Y3Rh5Ga2 (space group P4/mbm) by DFT (r2SCAN) -> closest Rh–Ga contact distance 2.47 Å, closest Y–Ga contact distance 2.88 Å, closest Y–Rh contact distance 2.88 Å
SrAgCoF6 (space group P42nm) by r2SCAN+U -> closest Co–F contact distance 1.87 Å, closest Ag–F contact distance 2.35 Å, closest Sr–F contact distance 2.36 Å
TiSnS2 (space group P3m1) by r2SCAN+rVV10 -> closest Ti–S contact distance 2.42 Å, closest Sn–S contact distance 2.67 Å
LiTlBiCl5 (space group C2/c) by r2SCAN+rVV10 -> closest Li–Cl contact distance 2.33 Å, closest Bi–Cl contact distance 2.70 Å, closest Tl–Cl contact distance 3.13 Å
MgHfPdIn (space group F-43m) by DFT (r2SCAN) -> closest Hf–Pd contact distance 2.91 Å, closest Mg–In contact distance 2.91 Å, closest Mg–Pd contact distance 2.91 Å
Rb3La2InO6 (space group C2/m) by DFT (r2SCAN) -> closest In–O contact distance 2.28 Å, closest La–O contact distance 2.45 Å, closest Rb–O contact distance 2.87 Å
Sc11Zn4Al9 (space group Cmmm) by DFT (r2SCAN) -> closest Sc–Zn contact distance 2.71 Å, closest Zn–Al contact distance 2.74 Å, closest Sc–Al contact distance 2.94 Å
ScPdCuIn (space group F-43m) by DFT (r2SCAN) -> closest Cu–In contact distance 2.80 Å, closest Pd–In contact distance 2.80 Å, closest Sc–Pd contact distance 2.80 Å
Cr6RuSi (space group Pm-3) by DFT (r2SCAN) -> shortest Cr–Cr distance 2.25 Å, closest Cr–Si contact distance 2.58 Å, closest Cr–Ru contact distance 2.62 Å
C12H11N3O3 (space group P-1) by r2SCAN+rVV10 -> closest C–H contact distance 1.08 Å, closest C–O contact distance 1.23 Å, closest O–N contact distance 1.23 Å, closest C–N contact distance 1.31 Å, shortest C–C distance 1.37 Å
SrPd3As (space group P4/nmm) by DFT (r2SCAN) -> closest Pd–As contact distance 2.39 Å, closest Sr–Pd contact distance 3.13 Å
ScMgRh5P2 (space group P4/mmm) by DFT (r2SCAN) -> shortest P–P distance 2.23 Å, closest Rh–P contact distance 2.26 Å, closest Mg–Rh contact distance 2.78 Å, shortest Rh–Rh distance 2.78 Å, closest Sc–Rh contact distance 2.95 Å
Sr3La2Co4FeO15 (space group P1) by r2SCAN+U -> closest Co–O contact distance 1.81 Å, closest Fe–O contact distance 1.92 Å, closest La–O contact distance 2.55 Å, closest Sr–O contact distance 2.57 Å
Nb4AlC2P (space group P-6m2) by DFT (r2SCAN) -> closest Nb–C contact distance 2.18 Å, closest Nb–P contact distance 2.55 Å, closest Nb–Al contact distance 2.88 Å
YZrRh2 (space group P4/mmm) by DFT (r2SCAN) -> closest Zr–Rh contact distance 2.80 Å, closest Y–Rh contact distance 3.03 Å
Mn3Sn5Br16 (space group Cm) by r2SCAN+U+rVV10 -> closest Mn–Br contact distance 2.69 Å, closest Sn–Br contact distance 2.87 Å
Hf6MnRh5 (space group Immm) by DFT (r2SCAN) -> closest Hf–Rh contact distance 2.74 Å, closest Hf–Mn contact distance 2.77 Å
Mg30NiTiO32 (space group P4/mmm) by r2SCAN+U -> closest Ti–O contact distance 1.93 Å, closest Mg–O contact distance 2.04 Å, closest Ni–O contact distance 2.16 Å
MgCoRuP2 (space group I-4m2) by DFT (r2SCAN) -> shortest P–P distance 2.22 Å, closest Co–P contact distance 2.27 Å, closest Ru–P contact distance 2.27 Å, closest Mg–P contact distance 2.95 Å
ZrV2Fe9 (space group R-3m) by DFT (r2SCAN) -> shortest Fe–Fe distance 2.35 Å, closest V–Fe contact distance 2.77 Å, closest Zr–Fe contact distance 2.81 Å
La4Au (space group I4/m) by DFT (r2SCAN) -> closest La–Au contact distance 3.22 Å
Sc2Ni2Zn (space group C2/c) by DFT (r2SCAN) -> shortest Ni–Ni distance 2.31 Å, closest Ni–Zn contact distance 2.45 Å, closest Sc–Ni contact distance 2.63 Å
BaPd4As6 (space group C2/c) by DFT (r2SCAN) -> shortest As–As distance 2.43 Å, closest Pd–As contact distance 2.45 Å, closest Ba–Pd contact distance 2.97 Å
RhNb3Te6 (space group P6322) by DFT (r2SCAN) -> closest Rh–Te contact distance 2.70 Å, closest Nb–Te contact distance 2.79 Å